Computed values

Crystal  Case  Theory  Remark  Solution energy (taking up monoclinic ZrO2 and giving off monoclinic HfO2) [eV per Zr]  Change in the vacuum level difference across the slab relative to the undoped slab (surface closer to the dopants minus surface farther away) [eV]
a free-standing (100) film of 6 cation layers cut from polar orthorhombic (Pca21) HfO2  polar axis c, 1×2 cell, bare, doped with 1 Zr for Hf per 51 Å² cell, dopants in the second cation layer  r2SCAN on r2SCAN+rVV10 geometries  not checked against measurements  -0.036  -0.04